Simulation summary

When the reaction Si-O + HCl → Si-Cl + H-O of one molecule with one Si-O bond in amorphous SiOCN with 11% H (modelled as Si40O40N18C10H14) (at one 1.66 Å bond picked as typical, with the attacked Si bonded to 2 O, 1 N and 1 C, and the leaving O to 2 Si at an angle of 120° to the bond, before the molecule comes) is calculated with r²SCAN+rVV10 (remark: the glass is a bond-switching model), the QTAIM charge of the attacked Si center is 3.07 e and the QTAIM charge of the leaving O atom is -1.63 e.